Calculations on cleavage through a sheet of Sb on N sites in the (10-10) plane of AlN (P63mc) (wurtzite structure, 1.62 Sb per nm² or 1 per 4 primitive cells of the plane, neutral cell, cut between atomic planes 1.79 Å apart, with Al and N outermost on both sides) with HSE06 on r2SCAN geometries (remark: not checked against measurements; may depend on the slab's thickness) yield a change in the relaxed work of separation per Sb atom (its segregation energy from the crystal to the new surface, negative if it embrittles) of -6.67 eV, a relative change in the relaxed work of separation (from the pure crystal's) of -37.0 % and a relaxed work of separation (both faces together) of 2.94 J/m².